{"formula": "Cu2MnN2", "sg": "#164", "xc": "SevenNet-l3i5 (machine-learned potential)", "remark": "doubtful: it relaxed to a cell whose proportions differ from the given one's by over 8%", "bulk modulus K [GPa]": 216}